DFT results

Formula	Symmetry	Method	Remark	Formation energy [eV per atom]
PbFe$_{2}$Ti	#225	PET-OMat-S (machine-learned potential)	-	0.11
AlGa$_{2}$BP$_{4}$	#156	PBEsol	-	-0.25
AlAuV	#194	SevenNet-l3i5 (machine-learned potential)	not the ground state	-0.28
AsTeS$_{2}$	#1	PET-OMat-S+D3(BJ) (machine-learned potential)	-	-0.08